crystal & symmetry & system & method & remark & result & expt. \\
\hline
ZrNbMoIr & F4̄3m, #216 & - & HSE03 & - & density of states within about 0.4 eV of the Fermi level 0.332 states/eV per atom & - \\
Y₃PtAl₃Si₂ & P6̄2m, #189 & (101̄0) facet, 5.9 Å film & HSE06 & - & computed band gap 0.00 eV & - \\
Ta₅Si₃ & Fmmm, #69 & Si-site Au (10-fold site), 1 in 12 & r2SCAN & - & substitution energy 1.22 eV & - \\
SrPtAuAl₅ & Imm2, #44 & (100) facet, 6.2 Å film & HSE06 & - & computed band gap 0.00 eV & - \\
Tl₂CSe₃ & C2/c, #15 & - & r2SCAN & - & density 6.471 g/cm³; mean distance to the nearest neighbour 2.309 Å; lattice constant a 11.32 Å; lattice constant b 6.927 Å; lattice constant c 9.679 Å; β of the conventional cell 117.2 ° & - \\
Pd & - & (311) facet, 10.5 Å film & LDA & doubtful: it includes the strain energy of another functional's geometry & surface energy 2.21 J/m2 & Pd (fcc, Fm-3m): mean surface energy = 2.1 J/m² \\
Cs₅CuBi₂ & R3̄m, #166 & - & PBEsol & - & elastic constant C33 32.90 GPa; elastic constant C44 2.27 GPa; Poisson's ratio (Hill average) 0.352; longitudinal speed of sound in a polycrystal 1.882 km/s; transverse speed of sound in a polycrystal 0.900 km/s; elastic Debye temperature 85.02 K & - \\
Cu₂GaBSeS₃ & Cc, #9 & - & GW (G0W0 from HSE06) & - & computed band gap 0.81 eV & - \\
Sc₂Pt₃Sn & P3̄m1, #164 & - & r²SCAN+SOC & - & density of states within about 0.4 eV of the Fermi level 0.475 states/eV per atom & - \\
CaOCl & C2/m, #12 & - & vdW-DF-C09 & - & lowest optical phonon at the zone centre (negative if imaginary) 98.23 cm⁻¹ & - \\
cubic Y₂O₃ & Ia3̄, #206 & O-site H, 1 in 24 & r2SCAN & - & net spin moment of the cell 1 μB; largest spin moment on one atom 0.057 μB & - \\
Nb₂CSb & R3̄m, #166 & Sb-site Sn, 1 in 13 & BLYP & - & density of states within about 0.4 eV of the Fermi level 0.673 states/eV per atom & - \\
NaCd4P3 & R-3m & (11-20) surface, 6.5 Å film & r2SCAN & - & electron affinity 4.52 eV & - \\
RhIn2 & I4/mcm & (101) surface, 6.4 Å film & HSE06 & - & work function 4.41 eV & - \\
Pt₄NiGa & Cmmm, #65 & - & BLYP & doubtful: it includes the strain energy of another functional's geometry & formation energy -0.20 eV/atom & - \\
CaMg₆ZnO₈ & P4/mmm, #123 & - & LAK & - & computed widest gap near the Fermi level 3.730 eV; computed gap between filled and empty levels 3.730 eV & - \\
MgYAuAg & F-43m & (110) surface, 7.3 Å film & r2SCAN & - & density of states within about 0.2 eV of the Fermi level 0.596 states/eV per atom & - \\
Mg2HgZnS4 & I-42m & (100) surface, 11.3 Å film & HSE06 & - & surface energy 0.93 J/m2 & - \\
orthorhombic La₂CuO₄ & - & La-site Ba, 1 in 8 & PBEsol & - & substitution energy 2.26 eV & - \\
La₄Pt₆ZnHgSn₈ & I4̄2m, #121 & - & PET-MAD-S 1.6 (machine-learned potential) & doubtful: the cell and its end members may not have kept one structure & energy of mixing from La2Pt3ZnSn4 and La2Pt3HgSn4 in the P-4m2 structure -3.865 meV/atom & - \\
CuInTe₂ & Pmn2₁, #31 & Cu-site Mg, 1 in 8 & PBEsol & - & computed gap between filled and empty levels 0.000 eV & - \\
KVCl₆ & F4̄3m, #216 & (110) facet, 6.8 Å film & LDA & - & ionization energy 7.18 eV & - \\
CdI2-type TiTe₂ & - & - & PBEsol+DMFT & - & largest lasting moment of a d shell in the paramagnet 0.107 μB; largest instantaneous moment of a d shell 1.545 μB; mass enhancement of the quasiparticles 1.153 & - \\
LaYTl2S4 & P2/m & - & PBEsol0 & - & computed widest gap near the Fermi level 2.789 eV; computed gap between filled and empty levels 2.789 eV & - \\